Computed values

1. HfFe₂In [P4/mmm, tetragonal]: hybrid DFT (HSE06) net moment 0.9 μB per atom
2. L12 Fe₃Ga, under uniaxial strain of +0.75% in the [111] direction: DFT (LDA) net moment 1.6 μB per atom
3. KMoBr₆ [R3̄m, rhombohedral]: hybrid DFT (HSE06) (remark: doubtful: it relaxed to a cell whose proportions differ from the given one's by over 8%) net moment 0.1 μB per atom
4. Pt₅Ni₄Co [P4/mmm, tetragonal]: MGGAC net moment 0.7 μB per atom